{"compound": "IGZO", "space_group": "R3m, #160", "system": "W-on-In substitution (W_In), ordered supercell, q = +2, 1 unpaired e⁻, free carriers excluded as phonon scatterers, 1×10²⁰ defects/cm³, averaged over all directions", "method": "r2SCAN + T-matrix and Boltzmann transport", "remark": "this method missed its lab check on dopants that give free carriers; the defect's scattering is probably a little low; leaves out scattering by the defect's spin or reorientation; the change in the bonds probably reaches beyond the atoms calculated; the real, disordered material conducts heat much less well", "κ_L (300 K, boundary MFP 20 nm) [W/m·K]": 4.76, "κ_L (300 K, boundary MFP 100 nm) [W/m·K]": 7.68, "κ_L (300 K, boundary MFP 1000 nm) [W/m·K]": 12.2}
{"compound": "N2O adsorbed on Rh(111) precovered with 9.9 CO per nm²", "system": "1.01 nm² cell", "method": "rev-vdW-DF2", "smallest bond length between N of the adsorbate and Rh of the surface [Å]": 2.06, "length of the N–N bond in the adsorbed state [Å]": 1.14, "r(N–O) within the adsorbate [Å]": 1.18}
{"compound": "2H-MoTe₂:Sn (P63/mmc, [Sn] = 5.4×10²⁰ cm⁻³, 4.17% of Mo sites)", "system": "layered crystal in bulk form, neutral dopant superlattice, r2SCAN+rVV10 cell parameters of the undoped host, SOC excluded", "method": "r2SCAN on r2SCAN+rVV10 geometries", "remark": "not checked against measurements", "E_c(K) − E_CBM in the undoped host [eV]": 0.139, "variation with doping of E_c,K − E_CBM [eV]": 0.003, "depth of the K valence valley below the VBM, undoped host [eV]": 0.071}
{"compound": "pristine (110) face of NiAl", "system": "ordered monolayer of the thiol C6H5F9S (R-SH → RS* + ½ H2, R = 1H,1H,2H,2H-perfluorohexyl), Γ = 3.46 molecules nm⁻², 2/cell", "method": "rev-vdW-DF2", "number of gauche defects in the chains [per cell]": 0, "number of adsorbate–surface bonds averaged over the molecules [per molecule]": 3, "bond length ⟨r(S_mol–Ni_surf)⟩ [Å]": 2.27, "bond length ⟨r(S_mol–Al_surf)⟩ [Å]": 2.70}
{"compound": "(0001)-oriented hexagonal La₂O₃ with a hydroxylated surface (OH coverage: 10.0 nm⁻²)", "system": "band of the bend of OH bonded to three La (mixed with the bend of OH bonded to Hf and two La; the 3rd highest in wavenumber of 4 such; 6 modes per cell) at the reacting site before the step O-H* + O-HfCl3* → (O)2HfCl2* + HCl (earlier: HfCl4 binds at O-H and loses Cl as HCl), cell area 1.2 nm²", "method": "PBEsol", "remark": "not checked against measurements; one of several forms of this termination", "absolute IR intensity A per cell (E-field perpendicular to the surface) [km/mol]": 12}
{"compound": "interstitial Cl in amorphous In-Zn oxide (In:Zn = 1:3)", "system": "at a site where it rests at charge -1 as a chloride ion, with Cl bonded to Zn at 2.36 Å, Zn at 2.67 Å, Zn at 2.71 Å, Zn at 2.77 Å, Fermi level at the conduction band minimum, against ½Cl2", "method": "HSE06", "remark": "a learned potential made the glass; not checked against measurements; one site in one model; a lower form exists; includes a lasting rearrangement of the glass", "E_f (q = -1) [eV]": -0.12}
{"compound": "gold dialuminide", "space_group": "Fm-3m, #225", "system": "vacancy-assisted vanadium migration, Al-site substitutional–vacancy pair, vacancy also on the Al site", "method": "optB86b-vdW on r2SCAN geometries", "magnetic moment of the vanadium atom in the minimum-energy configuration [μ_B]": 1.29}
{"compound": "YF3(010)", "system": "reaction Y* + 3 F* + 2 PMe3(g) → Y vacancy + YF3(PMe3)2(g) at a top Y atom (originally bonded to 8 F), 1.66 nm² cell", "method": "RPBE//r2SCAN+rVV10", "remark": "not checked against measurements", "total reaction energy per atom removed [eV]": 2.08}
{"compound": "H₃PO₄ etching step on Si(OH)₂-O in the Si(OH)₂O(SiH₂O)₄ ring model of SiO₂, cleaving its Si-O bond in water", "system": "associative pathway, 3 additional explicit waters, etchant concentration 1 mol/L", "method": "LC-ωPBE-D3(BJ)/SMD//B3LYP-D4", "remark": "this method missed its lab check", "free energy of intermediate 1 (adduct) at 25 °C with respect to the separated reactants [kJ mol⁻¹]": 39.5}
{"compound": "(110) face of bare molybdenum", "system": "ordered monolayer of the thiol C6HF5S (R-SH → RS* + ½ H2, R = pentafluorophenyl), Γ = 3.58 molecules nm⁻², 2/cell", "method": "optB88-vdW on rev-vdW-DF2 geometries", "remark": "this kind of calculation missed its lab check; such changes were mostly too negative; noisy by about 0.05 eV", "work function shift relative to the uncoated surface [eV]": 0.27}
{"compound": "Al(Me-amd)(CH₃)₂ on the Al/Ir-terminated IrAl(110) surface", "system": "Me-amd: N,N'-dimethylacetamidinate", "method": "optB88-vdW//rev-vdW-DF2", "remark": "the same calculation in rev-vdW-DF2 missed its lab check on binding energies", "free energy of adsorption with harmonic vibrational contributions at 200 °C and 10 Pa [eV]": -0.28, "free energy of adsorption with harmonic vibrational contributions at 300 °C and 10 Pa [eV]": 0.06}
{"compound": "O_i near the a-HfO₂/a-InGa₃Zn₂O₈ interface", "system": "3.4 Å into amorphous HfO₂ from interface 2, bonded to 2 Hf + 1 O at charge +2 and to 3 Hf at charge -2, E_F at the VBM of amorphous InGa₃Zn₂O₈, relative to O₂ molecules", "method": "HSE06", "remark": "one site in one model; not converged with the cell's size; not checked against measurements", "E_f (q = +2) [eV]": -1.22}
{"compound": "dangling bond on a silicon atom with two Si and one O nearest neighbors, in the vicinity of the SiO₂/Si(001) interface", "system": "1.2 Å into the Si from interface 1, total charge 0, reaction: Si• + NH3 → Si-NH2 + H", "method": "r2SCAN+rVV10 + transition-state theory with a kT/h prefactor", "remark": "one path at one site in one model; the bonds that change differ from those named; the released atom ends up bonded, not free; only one step of a longer route, starting from an intermediate; the products have a lower arrangement; not checked against measurements", "log10(k_reverse [s⁻¹]) at 125 °C, incl. ZPE": 9.1, "log10(k_reverse [s⁻¹]) at 400 °C, incl. ZPE": 10.9}
{"compound": "lanthanum and tantalum co-doped ZrO₂, monoclinic P21/c polymorph, 6.25% and 6.25% of cation sites respectively", "system": "film constrained in plane to the (001) net of the polar phase, biaxially strained by 0%, own lowest-energy orientation, alloy modeled by one Zr₂₈La₂Ta₂O₆₄ SQS", "method": "HSE06 on r2SCAN+rVV10 geometries", "remark": "not checked against measurements", "highest occupied level relative to that of the polar Pca2_1 film, aligned at the anions [eV]": -0.05, "conduction band minimum relative to that of the polar Pca21 film (aligned at the anions) [eV]": -0.14}
{"compound": "the reaction HI* → H* + I* on Si-terminated tetragonal WSi2(112) precovered with 14.5 O per nm²", "system": "1.24 nm² cell", "method": "RPBE//rev-vdW-DF2", "remark": "not checked against measurements; the surface itself rearranges; the layer rearranges into a lower form than its reference; the layer has a lower arrangement that the search missed; may include a further rebuilding of the surface", "energy change of the surface reaction, each species adsorbed on its own [eV]": -0.66}
{"compound": "aluminium nitride", "system": "Ga-on-Al substitution paired with a Li-on-Al substitution (Ga_Al–Li_Al), charge 0, spin 1, about Cs symmetry, nucleus: Li with 4 N at 1.90 to 2.27 Å, part of the defect, 2.21 Å from the atom with the most spin", "method": "r2SCAN on HSE06 geometries", "a_iso(⁷Li) [MHz]": -10.1, "axial component b of the ⁷Li hyperfine tensor (A∥ = A_iso + 2b) [MHz]": -1.28, "⁷Li quadrupolar coupling constant C_Q [MHz]": 0.40, "spin density integrated over the atom's Voronoi cell [electrons]": 0.056}